First-principles data

At the BLYP level, TiMo3N2 (Imm2) (remark: doubtful: it includes the strain energy of another functional's geometry) shows an enthalpy of formation of -0.5 eV atom⁻¹.
According to SCAN, CsCl-type RuZr has a mean density of states in a window of roughly ±0.2 eV centred on EF of 0.241 states/eV per atom and a Fermi velocity averaged over the Fermi surface of 6.839 10⁵ m/s.